Calculated properties

- Ru thermal ALD on Ru(0001) with Ru(TMM)(CO)3 as precursor and NH3 then H2 as co-reactants, doses: 10 Pa for 2 s then 100 Pa for 10 s then 100 Pa for 10 s, with 5 s purges, tmm: trimethylenemethane: a mean-field microkinetic model on r2SCAN+rVV10//rev-vdW-DF2 (worse than guessing on published processes) (remark: this model missed its lab check; the model has no sink for the precursor's carbon, so any that stays limits growth; self-limited growth, with solid C favoured) net Ru atom uptake per ALD cycle at 300 °C 2.8 atoms/nm²
- thermal ALD of RuSi on Ru/Si-terminated CsCl-type RuSi(110) from RuCp2, then SiH3CH3, doses: 10 Pa for 2 s then 100 Pa for 10 s, with 5 s purges: a mean-field microkinetic model on RPBE//rev-vdW-DF2 (worse than guessing on published processes) (remark: this model missed its lab check; growth from the precursor alone may be false; the model has no sink for the precursor's carbon, so any that stays limits growth; no growth of RuSi, with solid C favoured; that may be false, as this functional puts deposition too far uphill; not yet steady) net Ru atom uptake per ALD cycle at 200 °C 0.00 atoms/nm², net Si atom uptake per ALD cycle at 200 °C 0.00 atoms/nm²